Computed values

## CdGa2SiAs4 (space group I-42m)
DFT-HSE06 results
theoretical direct gap E$_{g}$^dir: 1.26 eV
theoretical fundamental gap including spin–orbit effects: 1.18 eV

## Rb$_{5}$AgP$_{2}$ (space group R$\bar{3}$m, #166)
DFT-r2SCAN results
K$_{0}$: 19 GPa